First-principles data

KTlInTaSe4 (space group No. 23) was studied in N12, where its conduction-band effective mass equals 1.10 m₀.
ordered Sc0.4In0.4Al0.2N (space group No. 166) was studied in r2SCAN, where its calculated E_g equals 1.8 eV.
Within BEEF-vdW, Ga3Al4P6As (space group R3m) is found to have a conduction-band effective mass of 0.37 m₀.
ordered In0.75Ga0.25Se0.5S0.5 (space group No. 160) ((0001) in-plane biaxial strain of +2%, no out-of-plane cell relaxation) was studied in r²SCAN+D3(BJ) (remark: without LO-TO splitting), where its ω_max(Γ) equals 278 cm^-1.